DFT results

Pt2CoPdNi4Si4 (Amm2, no. 38), (001)-plane biaxial strain: +1%, cell clamped out of plane / SOGGA11 / average DOS within approximately ±0.4 eV of the Fermi level: 0.462 states/eV per atom / strain energy per atom: 1.976 meV per atom / average in-plane stress (σ_xx + σ_yy)/2 (tensile > 0): 3.494 GPa
SbTl3 (Pm-3m, no. 221) / DFT-PBEsol / average DOS within approximately ±0.4 eV of the Fermi level: 0.469 states/eV per atom / largest normal-mode wavenumber at the simulation cell's Brillouin-zone center: 78.35 cm^-1